DFT results

| formula | theory | remark | ΔE_r (each adsorbed species calculated separately) [eV] |
|---|---|---|---|
| surface decomposition of CO₂* to CO* + O* on the Si termination of NiSi₂(111) | RPBE//rev-vdW-DF2 | not checked against measurements | 0.30 |
| BHOH* → BH* + OH* on Mo(111) | rev-vdW-DF2 | not checked against measurements | -0.09 |